First-principles data

Be4(NO3)6O crystal, molecular crystal, space group P3, 3 formula units per primitive cell / rev-vdW-DF2 / Be-O bond length (avg.) 1.639 Å / shortest intermolecular O···N distance 2.94 Å / smallest intermolecular O–O separation 2.87 Å / smallest intermolecular N–N separation 3.60 Å / shortest intermolecular O···Be distance 3.17 Å